DFT results

compound; symmetry; theory; enthalpy of formation [eV/atom]
tetragonal CoNi4; I4/mmm, no. 139; DFT (PBEsol); 0.00
HfV3O8; C2/m; r2SCAN meta-GGA; -2.92